compound, symmetry, case, theory, surface energy per unit area [J m⁻²]
beta-NaFeO2-type ZnGeN₂(210) surface, -, -, r²SCAN, 1.93
ZrZnGa₂ intermetallic, I4/mmm, (114)-oriented surface, r²SCAN, 1.24
bismuth titanium oxide Bi₂Ti₂O₇, Cc, (110)-oriented surface, r²SCAN, 0.73
yttrium scandium tungsten nitride Y₂Sc₄WN₈, C2/m, (101)-oriented surface, r²SCAN, 2.02